{"compound": "C interstitial at the 61.9° Σ17 (1 -5 5)/(-7 -1 1) asymmetric GB of CaF2-type CoSi₂", "system": "site ranked 1 of 107 by stability with a machine-learned interatomic potential (1 = most stable), 0.99 solute atoms/nm²", "method": "PBEsol", "remark": "not checked against measurements; may depend on the cell's size", "segregation energy with the solute's ground-state site in bulk CoSi₂ taken as zero (negative when bound) [eV]": -0.56}